When an ordered monolayer of the sulfonic acid C18H38O3S (R-SO3H → RSO3* + H*, R = octadecyl, H* on a surface anion) on bare tetragonal SrTiO3(001), SrO-ended (surface density 3.3 molecules per nm², 1 in each cell) is calculated with optB88-vdW on rev-vdW-DF2 geometries (remark: not checked against measurements), the reaction energy per molecule (from the uncoated surface and the gas, negative if favourable) is -5.04 eV.
When an ordered monolayer of the carboxylic acid C3H6O2 (R-COOH → RCOO* + ½ H2, R = ethyl) on bare Rh(111) (4.6 molecules per nm², 2 per cell) is calculated with BEEF-vdW on rev-vdW-DF2 geometries (remark: not checked against measurements), the reaction energy per molecule (from the uncoated surface and the gas, negative if favourable) is -0.67 eV and the work function of the uncoated surface is 5.36 eV.